Computed values

compound; theory; reaction barrier measured from the adsorbed reactant [eV]; TS energy vs. gas-phase reactant [eV]
bond-breaking step that turns adsorbed Al(CH3)2Cl into adsorbed Al(CH3)2 plus chlorine adatom on Al/Rh-terminated RhAl(110); RPBE//rev-vdW-DF2; 0.14; -0.42